1. trigonal CoTiN2 (P3m1): hybrid DFT (HSE06) (remark: doubtful: it includes the strain energy of another functional's geometry) ΔHf -0.5 eV per atom